Simulation summary

Q: What does r2SCAN+rVV10 give for triclinic C₁₂H₂₆Cl₂N₂O₄Pd (P1̄)?
A: The energy spacing of the two uppermost valence bands is 0.09 eV.